Calculated properties

r2SCAN+rVV10 predicts that the etch step (*O)SiF3 + HF(g) → *OH + SiF4(g) (HF breaking the last Si-O back bond; once the site has reacted with 2 HF) on (10-10) face of α-quartz SiO2 carrying 7.6 vicinal silanol groups per nm² (periodic slab with a lateral area of 1.31 nm²) has a change in the cell's outward dipole (after the step, with any gaseous product gone, from the surface before the step) of 0.03 e Å. r2SCAN+rVV10 gives the etch step (*Ge)(*GeH)2Ge(OH) + H2O(g) → (*Ge)(*GeH)Ge(OH)2 + *GeH2 (H2O breaking the Ge-Ge chain bond) on H-terminated Ge(110) (one H per surface Ge atom) (periodic slab with a lateral area of 1.36 nm²) a change in the cell's outward dipole (at the transition state, from the surface before the step) of 0.24 e Å, a Hirshfeld charge of the reacting O atom (at the transition state) of -0.19 e, a Hirshfeld charge of the reacting H atom (at the transition state) of 0.03 e and a change in the cell's outward dipole (with the products adsorbed, from the surface before the step) of 0.08 e Å.